Calculated properties

GdGaO3 [R-3c]; HSE; lowest optical phonon at the zone centre (negative if imaginary): -63.45 cm⁻¹
Mg3Au4Zn [P4/mmm]; GGA-PBEsol; lowest optical phonon at the zone centre (negative if imaginary): 48.65 cm⁻¹; resistivity from phonons at 300 K (in the basal plane): 7.109 μΩ cm; resistivity from phonons at 300 K (along c): 9.444 μΩ cm; electron-phonon coupling constant λ: 0.424; electrons' mean free path at 300 K: 13.25 nm
Ga5PAsSb3 [R3m], -0.8% biaxial strain in the (10-10) plane; GGA-PBEsol; lowest optical phonon at the zone centre (negative if imaginary): 34.12 cm⁻¹
SrCdSn₂O₆ [R3, No. 146]; MACE-MPA-0 (machine-learned potential); lowest optical phonon at the zone centre (negative if imaginary): 86.77 cm⁻¹
CaMg2Pd3 [P4/mmm]; HSE; lowest optical phonon at the zone centre (negative if imaginary): 70.98 cm⁻¹
Al₆PAs₅ [P4̄m2, No. 115], P = 3 GPa; GGA-PBEsol; lowest optical phonon at the zone centre (negative if imaginary): 63.32 cm⁻¹; mean lattice thermal conductivity at 300 K: 41.53 W/(m K); lattice thermal conductivity across the c axis at 300 K: 45.51 W/(m K); lattice thermal conductivity along the c axis at 300 K: 33.58 W/(m K); mean lattice thermal conductivity at 300 K with a single isotope of each element: 41.53 W/(m K)
HfSn₃O₈ [P4̄m2, No. 115]; GGA-PBEsol; lowest optical phonon at the zone centre (negative if imaginary): 43.79 cm⁻¹; mean electronic relative permittivity: 4.200; long-wavelength refractive index (mean over directions): 2.050; birefringence (extraordinary less ordinary index): 0.023
LaCuSi [P63/mmc], -3% uniaxial strain along [11-20]; PET-OMat-S (machine-learned potential); lowest optical phonon at the zone centre (negative if imaginary): 75.77 cm⁻¹